First-principles data

Ru(0001)-(2×2) with 0.25 ML of O in hcp sites, Cl atom (bonded to Al; one of 2 alike) of intact adsorbed AlCl3, coverage 0.99 per nm²
functional: RPBE ΔSCF on r2SCAN+rVV10 geometries
remark: not checked against measurements
Cl 2p3/2 CLS vs. Al-bonded Cl in gas-phase AlCl3 (WF of the adsorbate-free surface added): -2.56 eV

β-ZrF4(100), top Zr atom (originally bonded to 6 F) carrying 1 CF3COO (the surface has 1 F fewer), 1.54 nm² cell
functional: r2SCAN+rVV10
Bader atomic charge of Zr: 2.89 e
total ligand charge from Bader analysis: -0.69 e
outward displacement Δz of the zirconium atom: 0.02 Å
shortest surface bond of the Zr atom: 2.09 Å
CN of Zr to the surface (remaining bonds, excluding ligands): 5

P_B in free-standing monolayer h-BN
functional: r2SCAN+rVV10 + SOC
remark: such values missed their lab check
E(1+/0) - E_VBM: 0.09 eV
ε(+1/0) − E_vac: -5.95 eV

loss of one H atom from adsorbed CH3CHCH to the Co(0001) surface, leaving CH3CHC* and H*
functional: rev-vdW-DF2
remark: this method missed its lab check
forward activation barrier from the adsorbed reactant: 0.25 eV